DFT results

## ditantalum silicide (I4/mcm, No. 140), Ta-site Lu, site fraction 1/16
HSE results
substitution energy: 0.91 eV

## Sn3Ge3Si4 (Cm, No. 8), Ge-site P (next to 1 Ge, 1 Si and 2 Sn), site fraction 1/9
GGA-PBEsol results
substitution energy: 0.32 eV

## TaNO (C2/m, No. 12), Ta-site Ge (next to 3 N and 3 O), site fraction 1/12
GGA-PBEsol results
remark: doubtful: it relaxed to a cell whose proportions differ from the given one's by over 8%
substitution energy: 5.82 eV

## Pt3S2Se2Te2 (P3m1, No. 156), S-site N (site 2 of 2), site fraction 1/8
r2SCAN+SOC results
remark: doubtful: it includes the strain energy of another functional's geometry
substitution energy: 3.49 eV

## indium disilicate (C2/m, No. 12), In-site W, site fraction 1/6
r²SCAN results
substitution energy: 2.14 eV

## scheelite-type lutetium orthovanadate (I41/a, No. 88), vanadium-site Ge, site fraction 1/4
r²SCAN results
substitution energy: 4.99 eV

## Hf3TiC4 (C2/m, No. 12), Ti-site Ta, site fraction 1/6
BEEF-vdW results
remark: doubtful: it includes the strain energy of another functional's geometry
substitution energy: -0.20 eV

## TlCuHfS3 (Cmcm, No. 63), Hf-site Bi, site fraction 1/6
AM05 results
remark: doubtful: it includes the strain energy of another functional's geometry
substitution energy: 4.72 eV

## Pd3Te4 (I41/amd, No. 141), Pd-site Cu (4-fold site), site fraction 1/12
r²SCAN results
substitution energy: 0.57 eV

## Sc2Hf2Co3 (R-3m, No. 166), Sc-site Nb, site fraction 1/8
SevenNet-l3i5 (machine-learned potential) results
substitution energy: 0.56 eV

## FeGa5 (I4/mcm, No. 140), Fe-site Co, site fraction 1/8
PET-OMat-S (machine-learned potential) results
substitution energy: -0.45 eV

## C11b Cr2Al, Al-site Be, site fraction 1/9
HSE results
substitution energy: 1.01 eV

## Co2AlSi2 (P-3m1), Ge substituting for Co, 1 in 12
r²SCAN results
substitution energy: 3.18 eV

## HfTi2In (P4/mmm, No. 123), In-site Pb, site fraction 1/8
GGA-PBEsol results
substitution energy: 0.37 eV

## Sc5Si3 (P63/mcm, No. 193), Si-site Bi, site fraction 1/12
rMS-RPBEl results
remark: doubtful: it includes the strain energy of another functional's geometry
substitution energy: 0.43 eV

## BaRh4O8 (R-3m), P substituting for O (site 1 of 2), 1 in 16
LDA results
remark: doubtful: it includes the strain energy of another functional's geometry
substitution energy: 2.29 eV